{"formula": "Ba2MnSi2O7", "sg": "P-421m", "xc": "r2SCAN+U and HSE06", "remark": "signs depend on the cell's orientation", "piezoelectric constant d14 [pC/N]": 0.7, "piezoelectric constant d36 [pC/N]": -2.9}
{"formula": "lanthanum diphosphide", "sg": "Cc", "xc": "r2SCAN meta-GGA", "remark": "signs depend on the cell's orientation", "piezoelectric constant d31 [pC/N]": -0.9, "piezoelectric constant d32 [pC/N]": 1.6, "piezoelectric constant d33 [pC/N]": -0.9, "piezoelectric constant d35 [pC/N]": -2.2}
{"formula": "Ba3As4", "sg": "Fdd2", "xc": "r2SCAN+rVV10 and r2SCAN", "remark": "signs depend on the cell's orientation", "piezoelectric constant d15 [pC/N]": -4.6, "piezoelectric constant d24 [pC/N]": 0.5, "piezoelectric constant d31 [pC/N]": -0.7, "piezoelectric constant d32 [pC/N]": 0.2, "piezoelectric constant d33 [pC/N]": -1.7}
{"formula": "cerium formate", "sg": "R3m", "xc": "r2SCAN+U and HSE06", "remark": "signs depend on the cell's orientation", "piezoelectric constant d15 [pC/N]": -8.9, "piezoelectric constant d22 [pC/N]": 4.5, "piezoelectric constant d31 [pC/N]": 0.7, "piezoelectric constant d33 [pC/N]": -3.9}
{"formula": "V3ZnO8", "sg": "Iba2", "xc": "r2SCAN+U and HSE06", "remark": "signs depend on the cell's orientation", "piezoelectric constant d15 [pC/N]": 1.9, "piezoelectric constant d24 [pC/N]": -1.9, "piezoelectric constant d31 [pC/N]": 0.3, "piezoelectric constant d32 [pC/N]": -2.6, "piezoelectric constant d33 [pC/N]": 1.7}
{"formula": "Ti2Mg3O7", "sg": "Cmc21", "xc": "r2SCAN meta-GGA", "remark": "signs depend on the cell's orientation", "piezoelectric constant d15 [pC/N]": 11.5, "piezoelectric constant d24 [pC/N]": 55.6, "piezoelectric constant d31 [pC/N]": -3.8, "piezoelectric constant d32 [pC/N]": 4.3, "piezoelectric constant d33 [pC/N]": 7.4}
{"formula": "GaCuSeS", "sg": "Cc", "xc": "r2SCAN meta-GGA", "remark": "signs depend on the cell's orientation", "piezoelectric constant d11 [pC/N]": -1.0, "piezoelectric constant d12 [pC/N]": 0.0, "piezoelectric constant d13 [pC/N]": 0.1, "piezoelectric constant d15 [pC/N]": -0.6, "piezoelectric constant d24 [pC/N]": 0.6, "piezoelectric constant d26 [pC/N]": 1.0}
{"formula": "Ni2GaSbO6", "sg": "R3", "xc": "r2SCAN+U and HSE06", "remark": "signs depend on the cell's orientation", "piezoelectric constant d11 [pC/N]": -0.8, "piezoelectric constant d14 [pC/N]": 0.4, "piezoelectric constant d15 [pC/N]": 6.3, "piezoelectric constant d22 [pC/N]": 1.5, "piezoelectric constant d31 [pC/N]": 0.8, "piezoelectric constant d33 [pC/N]": -0.1}
{"formula": "NbTiLaO6", "sg": "C2", "xc": "r2SCAN meta-GGA", "remark": "signs depend on the cell's orientation", "piezoelectric constant d14 [pC/N]": 0.6, "piezoelectric constant d16 [pC/N]": 0.6, "piezoelectric constant d21 [pC/N]": 0.3, "piezoelectric constant d22 [pC/N]": 0.2, "piezoelectric constant d23 [pC/N]": -0.2, "piezoelectric constant d25 [pC/N]": 0.7}
{"formula": "BaCu2Te2O6Cl2", "sg": "P21", "xc": "r2SCAN and HSE06", "remark": "signs depend on the cell's orientation", "piezoelectric constant d34 [pC/N]": -0.1, "piezoelectric constant d36 [pC/N]": -6.0}
{"formula": "NbCu3Se2S2", "sg": "Cmm2", "xc": "r2SCAN meta-GGA", "remark": "signs depend on the cell's orientation", "piezoelectric constant d15 [pC/N]": 4.5, "piezoelectric constant d24 [pC/N]": -6.4, "piezoelectric constant d31 [pC/N]": 1.9, "piezoelectric constant d32 [pC/N]": -2.8, "piezoelectric constant d33 [pC/N]": 0.1}
{"formula": "Na3Y3B4O12", "sg": "P63mc", "xc": "r2SCAN meta-GGA", "remark": "signs depend on the cell's orientation", "piezoelectric constant d15 [pC/N]": -0.4, "piezoelectric constant d31 [pC/N]": -1.3, "piezoelectric constant d33 [pC/N]": 7.3}
{"formula": "CuAg2AsO4", "sg": "P1", "xc": "r2SCAN meta-GGA", "remark": "signs depend on the cell's orientation", "piezoelectric constant d31 [pC/N]": -6.5, "piezoelectric constant d32 [pC/N]": 6.3, "piezoelectric constant d33 [pC/N]": -1.1, "piezoelectric constant d34 [pC/N]": -1.6, "piezoelectric constant d35 [pC/N]": -4.5, "piezoelectric constant d36 [pC/N]": 15.4}
{"formula": "CrMnLaCaO6", "sg": "Pc", "xc": "r2SCAN+U and HSE06", "remark": "signs depend on the cell's orientation", "piezoelectric constant d11 [pC/N]": 1.6, "piezoelectric constant d12 [pC/N]": -0.7, "piezoelectric constant d13 [pC/N]": -1.1, "piezoelectric constant d15 [pC/N]": -0.5, "piezoelectric constant d24 [pC/N]": 0.4, "piezoelectric constant d26 [pC/N]": 0.0}
{"formula": "potassium hexafluorotitanate", "sg": "P63mc", "xc": "r2SCAN meta-GGA", "remark": "signs depend on the cell's orientation", "piezoelectric constant d15 [pC/N]": 2.7, "piezoelectric constant d31 [pC/N]": 0.8, "piezoelectric constant d33 [pC/N]": 5.3}
{"formula": "GaAs3O9", "sg": "Cc", "xc": "r2SCAN meta-GGA", "remark": "signs depend on the cell's orientation", "piezoelectric constant d31 [pC/N]": 1.2, "piezoelectric constant d32 [pC/N]": -2.2, "piezoelectric constant d33 [pC/N]": 1.5, "piezoelectric constant d35 [pC/N]": 3.2}
{"formula": "SnSiSe4", "sg": "P-42c", "xc": "r2SCAN+rVV10 and r2SCAN", "remark": "signs depend on the cell's orientation", "piezoelectric constant d14 [pC/N]": 2.8, "piezoelectric constant d36 [pC/N]": 13.0}
{"formula": "CuAu-ordered copper indium sulfide", "sg": "P-4m2", "xc": "r2SCAN meta-GGA", "remark": "signs depend on the cell's orientation", "piezoelectric constant d15 [pC/N]": -9.2, "piezoelectric constant d31 [pC/N]": -1.8}
{"formula": "CrBaTeO6", "sg": "C2", "xc": "r2SCAN and HSE06", "remark": "signs depend on the cell's orientation", "piezoelectric constant d34 [pC/N]": 5.3, "piezoelectric constant d36 [pC/N]": 5.2}
{"formula": "Cu2InAlTe4", "sg": "I-4", "xc": "r2SCAN+rVV10 and r2SCAN", "remark": "signs depend on the cell's orientation", "piezoelectric constant d14 [pC/N]": 0.2, "piezoelectric constant d15 [pC/N]": 0.3, "piezoelectric constant d31 [pC/N]": -0.2, "piezoelectric constant d36 [pC/N]": 1.5}
{"formula": "IrCuSrO6", "sg": "C2", "xc": "r2SCAN and HSE06", "remark": "signs depend on the cell's orientation", "piezoelectric constant d34 [pC/N]": -10.4, "piezoelectric constant d36 [pC/N]": 0.8}
{"formula": "Y3Cu3Sb4", "sg": "I-43d", "xc": "r2SCAN meta-GGA", "remark": "signs depend on the cell's orientation", "piezoelectric constant d14 [pC/N]": -13.8}
{"formula": "AlGaCu2Se2S2", "sg": "C2", "xc": "r2SCAN meta-GGA", "remark": "signs depend on the cell's orientation", "piezoelectric constant d34 [pC/N]": -1.2, "piezoelectric constant d36 [pC/N]": 0.9}
{"formula": "Zr3Ni3Sb4", "sg": "I-43d", "xc": "r2SCAN meta-GGA", "remark": "signs depend on the cell's orientation", "piezoelectric constant d14 [pC/N]": -17.5}
{"formula": "BeCdTe2", "sg": "Pmn21", "xc": "r2SCAN+rVV10 and r2SCAN", "remark": "signs depend on the cell's orientation", "piezoelectric constant d15 [pC/N]": 1.5, "piezoelectric constant d24 [pC/N]": 2.1, "piezoelectric constant d31 [pC/N]": -0.1, "piezoelectric constant d32 [pC/N]": -0.4, "piezoelectric constant d33 [pC/N]": -0.4}
{"formula": "Bi2NiPtO6", "sg": "R3", "xc": "r2SCAN+U and HSE06", "remark": "signs depend on the cell's orientation", "piezoelectric constant d11 [pC/N]": -3.3, "piezoelectric constant d14 [pC/N]": 0.5, "piezoelectric constant d15 [pC/N]": 16.3, "piezoelectric constant d22 [pC/N]": 14.2, "piezoelectric constant d31 [pC/N]": -0.3, "piezoelectric constant d33 [pC/N]": 18.9}
{"formula": "ZnTlAsO4", "sg": "P21", "xc": "r2SCAN meta-GGA", "remark": "signs depend on the cell's orientation", "piezoelectric constant d14 [pC/N]": 0.0, "piezoelectric constant d16 [pC/N]": -8.3, "piezoelectric constant d21 [pC/N]": 6.2, "piezoelectric constant d22 [pC/N]": 6.1, "piezoelectric constant d23 [pC/N]": -10.4, "piezoelectric constant d25 [pC/N]": 1.6}
{"formula": "In8Ba8O19", "sg": "Cm", "xc": "r2SCAN meta-GGA", "remark": "signs depend on the cell's orientation", "piezoelectric constant d11 [pC/N]": 1.1, "piezoelectric constant d12 [pC/N]": -4.0, "piezoelectric constant d13 [pC/N]": 1.4, "piezoelectric constant d15 [pC/N]": 1.8, "piezoelectric constant d24 [pC/N]": -6.2, "piezoelectric constant d26 [pC/N]": -4.8}
{"formula": "lithium indium diselenide", "sg": "Pna21", "xc": "r2SCAN+rVV10 and r2SCAN", "remark": "signs depend on the cell's orientation", "piezoelectric constant d15 [pC/N]": -11.9, "piezoelectric constant d24 [pC/N]": -8.4, "piezoelectric constant d31 [pC/N]": -2.6, "piezoelectric constant d32 [pC/N]": -4.5, "piezoelectric constant d33 [pC/N]": 6.4}
{"formula": "GaPd2Ti2Sb", "sg": "I-42d", "xc": "r2SCAN meta-GGA", "remark": "signs depend on the cell's orientation", "piezoelectric constant d14 [pC/N]": 0.4, "piezoelectric constant d36 [pC/N]": 1.6}
{"formula": "AsSe2", "sg": "C2", "xc": "r2SCAN+rVV10 and r2SCAN", "remark": "signs depend on the cell's orientation", "piezoelectric constant d14 [pC/N]": 15.4, "piezoelectric constant d16 [pC/N]": 15.4, "piezoelectric constant d21 [pC/N]": -12.2, "piezoelectric constant d22 [pC/N]": 65.5, "piezoelectric constant d23 [pC/N]": -1.0, "piezoelectric constant d25 [pC/N]": 24.5}
{"formula": "Cd2SnGeP4", "sg": "I-4", "xc": "r2SCAN meta-GGA", "remark": "signs depend on the cell's orientation", "piezoelectric constant d14 [pC/N]": 2.5, "piezoelectric constant d15 [pC/N]": -0.4, "piezoelectric constant d31 [pC/N]": -0.4, "piezoelectric constant d36 [pC/N]": -0.6}